DFT results

When rhombohedral aluminum carbide (anion: C) is calculated with r2SCAN, the hydrolysis energy (forming CH<sub>4</sub>) is -3.09 eV per H₂O.